When OH adsorbed on bare ZrN(100) (coverage 0.73 per nm², intact) is calculated with vdW-DF2 (remark: the program warned about an electronic state), the shortest bond from adsorbate O to surface Zr is 2.01 Å.